Computed values

| formula | symmetry | system | functional | result |
|---|---|---|---|---|
| orthorhombic Ti3GaC | Cmcm, #63 | - | DFT (LDA) | density of electronic states g(E) within roughly 0.2 eV on either side of the Fermi level 0.717 states/eV per atom |
| orthorhombic Ga3AlPBi3 | Pmm2, #25 | - | HSEsol+SOC | computed band-gap energy 0.00 eV |
| orthorhombic Au3Cu5 | Cmmm, #65 | at 9 GPa | DFT-PBEsol | lowest ω_opt(Γ) (< 0 if imaginary) 69.06 cm-1 |
| tetragonal ZrV2B2 | I4/mmm, #139 | - | TM | V/N 11.6 Å³/atom |